Simulation summary

[PET-MAD-S 1.6 (machine-learned potential)] BN in No. 216, +2.4% biaxial strain in the (110) plane: strain-induced change in total energy = 19.93 meV atom⁻¹, mean in-plane stress σ∥ (positive = tensile) = 21.55 GPa
[DFT-PBEsol] Ce2N2S in No. 164: C33 = 186.6 GPa, C44 = 76.79 GPa, Poisson's ratio from the Hill-averaged bulk and shear moduli = 0.282, polycrystalline longitudinal elastic wave velocity vl = 5.650 km/s, aggregate shear-wave velocity VS = 3.112 km/s, Debye temperature from elastic constants = 399.8 K
[DFT (r2SCAN)] Au4ScZn3 in No. 123, on the lattice of TiAu4Zn3: N(E) within ~0.2 eV of EF = 0.312 states/eV per atom
[MACE-MPA-0 (machine-learned potential)] AlB2Rh2 in No. 139: heat of formation = -0.44 eV per atom
[PBEsol+D3(BJ)] CsF6LiZn in No. 149: atomic volume = 15.5 Å³ per atom
[DFT (r2SCAN)] As2BaCu2 in No. 129, +2.4% shear strain between [001] and [100]: average nearest-neighbor distance = 2.668 Å, shortest Cu–neighbor distance in the first coordination shell = 2.492 Å, longest center-to-vertex distance in the Cu coordination polyhedron = 2.593 Å
[DFT-PBEsol] LiFeCl6 in P-1: ρ = 2.860 g/cm3, average nearest-neighbor distance = 2.251 Å, unit cell dimension a = 5.890 Å, b = 5.907 Å, lattice parameter c = 6.294 Å, average distance from the Fe site to its 6 nearest neighbors = 2.213 Å
[hybrid DFT (HSE06)] In3La4Ni in No. 25 (remark: without LO-TO splitting): highest phonon wavenumber at q = 0 (without LO–TO splitting) = 155 cm^-1
[DD-r2SCANH] BrSSb in No. 12: calculated band-gap energy = 2.54 eV; vs measured: BrSSb (SbSI type, Pnma): band gap 2.22 eV
[DFT (r2SCAN)] ordered In0.25Al0.75P0.25As0.75 in No. 25, at 2 GPa: lowest optical-branch frequency at the BZ center (negative for an imaginary mode) = 60.19 cm^-1, average electronic part of the relative permittivity = 8.583, long-wavelength index of refraction (isotropic average) = 2.930
[TM] MnNi7 in No. 225, -2.25% biaxial strain in the (001) plane, other dimensions held: net magnetization = 0.98 μB/atom
[r2SCAN+D3(BJ)] I6InNa2Y in No. 146: atomic volume = 40.1 Å³ per atom